With r2SCAN+SOC, we obtain for neutral interstitial calcium (Ca_{i}) in Cs4CaF5 [I4/m] (30 atoms per supercell) a DOS within ~0.4 eV of EF of 0.194 states/eV per atom. Calculations on a (110) slab of BaCd [Pm-3m] (film 14.7 angstroms in thickness) with LDA (remark: doubtful: it includes the strain energy of another functional's geometry) yield an E_surf of 0.53 J/m². With HSE06, we obtain for a (100) slab of Nb5W2 [I4/mmm] (film 6.4 angstroms in thickness) (remark: doubtful: it includes the strain energy of another functional's geometry) an E_surf of 3.15 J/m². Calculations on a (110) slab of AuBi [Fm-3m] (film 14.4 angstroms in thickness) with HISS+SOC (remark: doubtful: it includes the strain energy of another functional's geometry) yield an E_surf of 0.43 J/m².